At the r²SCAN level, trigonal BaBe4Si4Sr3 in P-3m1 shows an atomic volume of 22.3 Å^3/atom.
According to r²SCAN, monoclinic Al3Te5Tl in P21 has an elastic shear modulus of 12 GPa and a Young's modulus of 30 GPa.
According to GGA-PBEsol, rhombohedral N2ScZr in R-3m has an atomic volume of 11.5 Å^3/atom.
At the r²SCAN level, orthorhombic O4PtSn in P21212 (temperature: 300) shows a κL,c(300 K) from DFT (r2SCAN) + phonon BTE of 21.03 W m-1 K-1.